First-principles data

| compound | space group | system | method | remark | result |
|---|---|---|---|---|---|
| Hf3Zr7Ga3Sb3 (hafnium zirconium gallium antimonide) | P-62m, hexagonal | - | r2SCAN | - | DOS near E_F (about ±0.4 eV) 0.550 states/eV per atom |
| CaBiO2I (100) surface | I4mm, tetragonal | 6.0 Å thick film | HSE06 | - | surface energy σ 0.77 J m⁻² |
| Ba3Sc2Bi4 intermetallic | C2/m, monoclinic | (010) surface plane, 9.9 Å thick film | PBEsol | - | electron affinity χ 3.19 eV |
| Mg2CdSe2Te (100) surface | Cmc21, orthorhombic | 19.6 Å thick film | PBEsol | - | electron affinity χ 3.84 eV |
| Ca2CdBi2 intermetallic | Cmc21, orthorhombic | (100) surface plane, 4.7 Å thick film | HSE03+SOC | - | computed minimum direct band gap 0.617 eV |
| Ni4Al | Imma | (100) surface, 7.6 Å film | PBEsol | - | mean nearest-neighbour (NN) spacing 2.357 angstrom; z_max − z_min of the slab's atomic positions 5.820 angstrom; minimum nearest-neighbour distance 2.278 angstrom |
| SnSe5 | C2/m | - | MACE-MPA-0+D3(BJ) (machine-learned potential) | without LO-TO splitting | highest optical phonon frequency at Γ 243 1/cm |
| cupric selenide (CuSe) | Cmcm, orthorhombic | selenium-site phosphorus (4-fold site), 1 of 18 replaced | PBEsol | - | substitution energy 0.50 eV |
| hexagonal zirconium(II) oxide (10-10) surface | P-62m, hexagonal | 12.1 Å thick film | r2SCAN | - | mean nearest-neighbour (NN) spacing 2.183 angstrom; z_max − z_min of the slab's atomic positions 10.39 angstrom; minimum nearest-neighbour distance 2.142 angstrom |
| Zn3S2Se | P31m, trigonal | - | revTPSS | - | computed widest gap in the density of states around E_F 1.962 eV; computed occupied-unoccupied gap 1.962 eV |
| Zr3Ti2Ir3 intermetallic | P63/mcm, hexagonal | - | r2SCAN+SOC | - | DOS near E_F (about ±0.4 eV) 0.911 states/eV per atom |
| Co2AgAl3 intermetallic | P4/mmm, tetragonal | (110) surface plane, 4.0 Å thick film | LDA | - | workfunction 4.78 eV |
| VMo4 intermetallic | C2/m, monoclinic | (100) surface plane, 6.3 Å thick film | r2SCAN | - | mean nearest-neighbour (NN) spacing 2.539 angstrom; z_max − z_min of the slab's atomic positions 4.713 angstrom; minimum nearest-neighbour distance 2.500 angstrom |
| Ca3Ir2B (calcium iridium boride) | C2/c, monoclinic | - | PET-OMat-S (machine-learned potential) | - | formation enthalpy -0.43 eV per atom |
| SrPd2Sb2 | - | (100) film, about 14 Å thick, with Ni for the outermost Pd | HISS | - | computed energy gap 0.00 eV |
| chalcopyrite silver thioaluminate | I-42d, tetragonal | aluminum-site sodium, 1 of 8 replaced | r2SCAN | - | a-axis length 5.707 angstrom; unit cell dimension c 10.66 angstrom; average distance from the dopant site to its 4 nearest neighbors 2.611 angstrom; per-atom volume change ΔV/V_0 2.262 % |